Simulation summary

- Co substituting for Al at the Σ3 (112)[1-10] symmetric tilt grain boundary of L1₂ Al$_3$Sc, GB solute coverage = 1.22 atoms nm⁻²: r²SCAN (remark: the functionals differ on the solute's moment) magnetic moment of the Co impurity 1.21 Bohr magnetons